La3Pd12Ga (P4/mmm, tetragonal)
functional: r2SCAN
CIELAB lightness L*: 76
a* coordinate in CIELAB color space: -2
b* value: 1
chroma (C*ab): 3

Y2VRu5Si2 (P4/mbm, tetragonal)
functional: r2SCAN
bare intraband plasma frequency ħω_p: 2.48 eV
minimum unscreened ħω_p over polarizations: 2.11 eV
lowest-energy plasmon: 19.33 eV
fraction of incident sunlight absorbed by an opaque specimen: 46 %
VLT (10 nm film): 16 %
width of the hyperbolic region: 0.00 eV

SrScRuO6 (P312, trigonal)
functional: r2SCAN
Ru atomic magnetic moment μ(Ru): 0.60 μ_B

CaCrO3 (P-1)
functional: HSE06
max abs(m) in Cr atomic spheres: 1.71 μ_B
experiment: CaCrO3 (orthorhombic perovskite, Pnma): ordered moment 1.09 μB (for Cr)